DFT results

compound	space group	theory	result
CrMn$_{2}$Pt	I4/mmm, #139	r²SCAN	m(Cr) -3.35 μ_B; m(Mn) 3.88 μ_B; m(Pt) 0.26 μ_B
NaInPaCl$_{6}$	P$\bar{3}$1c, #163	r²SCAN+rVV10	m(Pa) 0.93 μ_B